Simulation summary

We ran CCSD(T)//ωB97X-D3(BJ) on the gas-phase electron-impact dissociative ionization e + HCS → CS⁺ + H + 2e (remark: not checked against measurements) and found that its thermochemical onset at 0 K is 13.44 eV.
When the VO(OH)⁻ + OH channel of dissociative attachment to VO(OH)2 in the gas phase is calculated with PBE0-D3(BJ)//ωB97X-D3(BJ) (remark: not checked against measurements), the thermochemical onset at 0 K is 3.24 eV.
When the gas-phase dissociative ionization e⁻ + Hf(CH2tBu)Cl3 → Hf(CH2tBu)Cl2 + Cl⁺ + 2 e⁻ is calculated with B2GP-PLYP-D3(BJ)//ωB97X-D3(BJ) (remark: not checked against measurements), the thermochemical onset at 0 K is 18.33 eV.
When the gas-phase dissociative ionization e⁻ + Ta(SH)2 → Ta(SH) + SH⁺ + 2 e⁻ is calculated with CCSD(T)//ωB97X-D3(BJ) (remark: not checked against measurements; a ground state's spin is unsure), the thermochemical onset at 0 K is 14.33 eV.
When the gas-phase dissociative ionization e⁻ + Hf(NMe2)3(NEtMe) → Hf(NMe2)3⁺ + NEtMe + 2 e⁻ is calculated with ωB97M-V//ωB97X-D3(BJ) (remark: not checked against measurements), the thermochemical onset at 0 K is 9.40 eV.
We ran B2GP-PLYP-D3(BJ)//ωB97X-D3(BJ) on the reaction PdOF(g) + e⁻ → PdO(g) + F⁻(g) (remark: not checked against measurements) and found that its thermochemical onset at 0 K is 0.52 eV.
When the gas-phase dissociative electron attachment e⁻ + ZnCl(hfac) → Zn(hfac) + Cl⁻ (hfac: hexafluoroacetylacetonato) is calculated with ωB97M-V//ωB97X-D3(BJ) (remark: not checked against measurements), the thermochemical onset at 0 K is 0.88 eV.
We ran r²SCAN-D4//ωB97X-D3(BJ) on the gas-phase dissociative ionization e⁻ + TiCl3(OCH2CF3) → TiCl2(OCH2CF3) + Cl⁺ + 2 e⁻ (remark: not checked against measurements) and found that its thermochemical onset at 0 K is 17.27 eV.